Calculated properties

compound & system & method & remark & energy of the transition state less that on the clean surface, both relative to the gas [eV] \\
\hline
reaction of adsorbed Ru(CH₂CHCHCH₂)(CO)₃ with adsorbed O to give adsorbed Ru(CH₂CHCHCH)(CO)₃ and adsorbed OH on Ru(0001) pre-covered with 10.1 O atoms per nm² & 1.59 nm² cell & RPBE//rev-vdW-DF2 & the clean surface's cell may differ in width; it binds differently on the clean surface & 2.05 \\